Calculated properties

crystal & symmetry & case & theory & minimum vertical separation between the two lowest conduction bands near the CBM (HSE06, up to 5 eV) [eV] \\
\hline
TeO3 & P321 & carriers: electrons & HSE06 & 0.65 \\